First-principles data

| formula | method | remark | νTO(Γ) [1/cm] |
|---|---|---|---|
| anti-ReO3 Cu3N | LAK | the highest polar mode's | 632 |